DFT results

Sn6SbAs7 in R-3 by linear response in LDA => largest Stoner product 0.24